With MS-PBEl, we obtain for the (110) surface of LaYAgAl [F4̄3m] (10.4 Å film) a density of states within about 0.2 eV of the Fermi level of 0.903 states/eV per atom.
With LAK, we obtain for PdAuO2 [P63/mmc] a density of states within about 0.4 eV of the Fermi level of 0.566 states/eV per atom.
With r²SCAN+SOC, we obtain for the (100) surface of Ba₆Mg₂In [Fmmm] (12.1 Å film) a work function of 2.5 eV.
Calculations on the (100) surface of Na₂SrCoO₄ [I4̄] (5.7 Å film) with HSE06 yield an ionization energy of 6.2 eV.